{"compound": "tetragonal VRh2Zn", "space_group": "P4/mmm", "method": "r2SCAN meta-GGA", "formation energy from the elements [eV per atom]": -0.45}
{"compound": "orthorhombic K5AuO2Br2", "space_group": "Pbam", "method": "r2SCAN+rVV10", "formation energy from the elements [eV per atom]": -1.53}
{"compound": "orthorhombic ZrCoGe", "space_group": "Pnma", "method": "r2SCAN meta-GGA", "formation energy from the elements [eV per atom]": -0.68}
{"compound": "hexagonal Mg5Zn3", "space_group": "P6_3/mcm", "method": "r2SCAN meta-GGA", "formation energy from the elements [eV per atom]": -0.06}
{"compound": "orthorhombic YScS2Br2", "space_group": "Pmm2", "method": "r2SCAN+rVV10", "formation energy from the elements [eV per atom]": -2.18}
{"compound": "tetragonal Hf2TaPt9", "space_group": "P4/mmm", "method": "r2SCAN meta-GGA", "formation energy from the elements [eV per atom]": -0.95}
{"compound": "monoclinic Ca3Ir2Si4", "space_group": "C2/m", "method": "r2SCAN meta-GGA", "formation energy from the elements [eV per atom]": -0.77}
{"compound": "Pd5ZnIn2", "space_group": "Pbam", "method": "r2SCAN meta-GGA", "formation energy from the elements [eV per atom]": -0.58}
{"compound": "double perovskite Sr2MgMoO6", "space_group": "P2_1/c", "method": "r2SCAN meta-GGA", "formation energy from the elements [eV per atom]": -2.90}
{"compound": "Ti3PbC2", "space_group": "P63/mmc", "method": "r2SCAN meta-GGA", "formation energy from the elements [eV per atom]": -0.81}
{"compound": "C13H14O3", "space_group": "P-1", "method": "r2SCAN+rVV10", "formation energy from the elements [eV per atom]": -0.22}
{"compound": "rhombohedral NiFe(BO3)2", "space_group": "R-3", "method": "r2SCAN+U", "formation energy from the elements [eV per atom]": -1.97}
{"compound": "K2LiInBr6", "space_group": "P21/c", "method": "r2SCAN+rVV10", "formation energy from the elements [eV per atom]": -1.56}
{"compound": "triclinic NaLi2SbCl8", "space_group": "P-1", "method": "r2SCAN+rVV10", "formation energy from the elements [eV per atom]": -1.48}
{"compound": "monoclinic Y2Mg3Cu2", "space_group": "C2/m", "method": "r2SCAN meta-GGA", "formation energy from the elements [eV per atom]": -0.16}
{"compound": "orthorhombic CrIr2Al8", "space_group": "Immm", "method": "r2SCAN meta-GGA", "formation energy from the elements [eV per atom]": -0.56}
{"compound": "tetragonal Mg4P2O", "space_group": "I4/mmm", "method": "r2SCAN meta-GGA", "formation energy from the elements [eV per atom]": -1.34}
{"compound": "tetragonal Pt5AuP", "space_group": "P4/mmm", "method": "r2SCAN meta-GGA", "formation energy from the elements [eV per atom]": -0.20}
{"compound": "CsCl-type CaTl", "space_group": "Pm-3m", "experiment": "formation enthalpy = -39 kcal/mol (CsCl type, 298 K)", "method": "r2SCAN meta-GGA", "formation energy from the elements [eV per atom]": -0.53}
{"compound": "tetragonal ScHf2Co2", "space_group": "P4/mbm", "method": "r2SCAN meta-GGA", "formation energy from the elements [eV per atom]": -0.17}
{"compound": "YPt2In", "space_group": "P63/mmc", "method": "r2SCAN meta-GGA", "formation energy from the elements [eV per atom]": -1.07}
{"compound": "monoclinic La3YN4", "space_group": "P2/c", "method": "r2SCAN meta-GGA", "formation energy from the elements [eV per atom]": -1.59}
{"compound": "rhombohedral Y2AuAl6Ge4", "space_group": "R-3m", "method": "r2SCAN meta-GGA", "formation energy from the elements [eV per atom]": -0.50}
{"compound": "Hf2ON2", "space_group": "P21/m", "method": "r2SCAN meta-GGA", "formation energy from the elements [eV per atom]": -2.37}